Computed values

| Compound | Space group | Case | Theory | K0 [GPa] |
|---|---|---|---|---|
| L10 VIr | P4/mmm | - | LDA | 316 |
| RhW | Pmma, #51 | - | PET-OMAD-S (machine-learned potential) | 286 |
| GaPd9Sc2 | P4/mmm, #123 | - | MACE-MPA-0 (machine-learned potential) | 136 |
| BiCsNa2 | Fm-3m, #225 | cell parameters taken from CsNa2Sb | PBEsol+D3 | 22 |
| IrRh7 | Fm-3m, #225 | - | HSE12 | 312 |
| Br2Cl2Li2Mg | Cmmm, #65 | - | PBEsol | 25 |
| PdSn3Sr | I4mm, #107 | - | PBEsol | 65 |
| PbPd5Sb | P4/mmm, #123 | - | PET-OMAD-S (machine-learned potential) | 141 |